Calculated properties

Crystal  Space group  Theory  Remark  Bulk modulus B [GPa]  expt.
Ga3AlN3Sb  P3m1  MACE-MPA-0 (machine-learned potential)  doubtful: it relaxed to a cell whose proportions differ from the given one's by over 8%  96  -
TaVGe2Si2  Cm  PET-OMAD-S (machine-learned potential)  -  159  -
K3TaNb2O9  Cm  SevenNet-0 (machine-learned potential)  -  119  -
barium copper ruthenium oxide (BaCu3Ru4O12)  Im-3  SevenNet-l3i5 (machine-learned potential)  -  205  -
In2GaPAs2  P3m1  GGA-PBEsol  -  62  -
Hg4SSeTe2  Pm  Stillinger-Weber (force field)  -  48  -
Ag3Cu3Al2 intermetallic  Pmm2  PET-OMat-S (machine-learned potential)  -  109  -
Cs2CdPbF6  Fm-3m  GGA-PBEsol  -  54  -
tin(IV) sulfide  Fd-3m  PET-MAD-S 1.6 (machine-learned potential)  -  47  SnS2 (P-3m1): bulk modulus 27.9 GPa
magnesium nitride (Mg4N)  Pm-3m  SevenNet-l3i5 (machine-learned potential)  -  67  -
Ni4Ti3Al intermetallic  Im-3m  EAM (force field)  -  118  -
NbW2Ta intermetallic  P4mm  GGA-PBEsol  -  255  -